Calculated properties

Crystal & Space group & Functional & Result \\
\hline
K$_{4}$Zn$_{2}$SnGe & Amm2, no. 38 & r2SCAN shifted to the HSE06 gap & refractive index at 589 nm (along a) 5.01; refractive index at 589 nm (along b) 3.49; refractive index at 589 nm (along c) 4.75 \\
Rb$_{3}$AlS$_{3}$ & C2/m, no. 12 & r2SCAN+rVV10 shifted to the HSE06 gap & refractive index at 589 nm (at 30° from c) 1.87; refractive index at 589 nm (along b) 1.90; refractive index at 589 nm (at 44° from a) 1.92 \\
Y$_{3}$MnO$_{6}$ & Cmc2$_{1}$, no. 36 & r2SCAN+U shifted to the HSE06 gap & refractive index at 589 nm (along a) 2.00; refractive index at 589 nm (along b) 2.08; refractive index at 589 nm (along c) 2.14 \\
AgCoCl$_{3}$ & C2/c, no. 15 & r2SCAN+U+rVV10 shifted to the HSE06 gap & refractive index at 589 nm (at 17° from c) 1.90; refractive index at 589 nm (along b) 1.91; refractive index at 589 nm (at 30° from a) 1.94 \\
Ba$_{4}$RhO$_{6}$ & R$\bar{3}$c, no. 167 & r2SCAN shifted to the HSE06 gap & refractive index at 589 nm (across c) 1.85; refractive index at 589 nm (along c) 1.81 \\
SrUO2N & I4/mcm & r2SCAN shifted to the HSE06 gap & refractive index at 589 nm (across c) 2.10; refractive index at 589 nm (along c) 2.51 \\
Ag$_{3}$ReBr$_{7}$ & Cm, no. 8 & r2SCAN+rVV10 shifted to the HSE06 gap & refractive index at 589 nm (at 22° from c) 2.37; refractive index at 589 nm (at 56° from b) 2.41; refractive index at 589 nm (at 37° from b) 2.42 \\
Tl$_{2}$NpCl$_{4}$F$_{2}$ & C2/m, no. 12 & r2SCAN+rVV10 shifted to the HSE06 gap & refractive index at 589 nm (at 46° from c) 1.85; refractive index at 589 nm (along b) 1.94; refractive index at 589 nm (at 37° from a) 1.95 \\
Ca$_{2}$Ni$_{3}$O$_{8}$ & C2/m, no. 12 & r2SCAN+U shifted to the HSE06 gap & refractive index at 589 nm (nearly perpendicular to the bc plane) 2.52; refractive index at 589 nm (at 3° from c) 2.87; refractive index at 589 nm (along b) 2.88 \\
Sr10Mg5W3Mo2O30 & I4/m & r2SCAN shifted to the HSE06 gap & refractive index at 589 nm (across c) 2.16; refractive index at 589 nm (along c) 2.17 \\
Ca$_{3}$MgNp$_{2}$N$_{6}$ & C2/m, no. 12 & r2SCAN shifted to the HSE06 gap & refractive index at 589 nm (at 12° from c) 2.61; refractive index at 589 nm (along b) 2.79; refractive index at 589 nm (at 28° from a) 2.95 \\
CaPuGe2O7 & C2 & r2SCAN shifted to the HSE06 gap & refractive index at 589 nm (at 10° from c) 1.79; refractive index at 589 nm (nearly perpendicular to the bc plane) 1.81; refractive index at 589 nm (at 14° from b) 1.84 \\